| formula | symmetry | system | functional | remark | formation energy [eV/atom] |
|---|---|---|---|---|---|
| Au2MnRhS4 | #3 | superlattice with 1/1 periodicity | DFT-LDA | doubtful: it includes the strain energy of another functional's geometry | -0.42 |